Calculations on Cu<sub>3</sub>O<sub>2</sub>Cl<sub>2</sub> (#2) with r2SCAN+rVV10 yield a V/N of 15 Å^3/atom.